Calculated properties

MgO (Fm-3m), Ga on Mg's site next to a vacancy of Mg, charge 0, spin 1/2, about Cs symmetry, nucleus: O with 6 Mg at 2.08 to 2.14 Å, 2.94 Å from the atom with the most spin, mean of 2 alike; PBEsol on HSE06 geometries (remark: HSE06, which gave the structure, may spread the hole too far); ¹⁷O hyperfine coupling (Axx + Ayy + Azz)/3 -1.12 MHz; anisotropic ¹⁷O hyperfine coupling constant b (A∥ = a + 2b) -5.64 MHz; CQ(¹⁷O) -0.65 MHz; atomic spin population (Voronoi partitioning) 0.035 electrons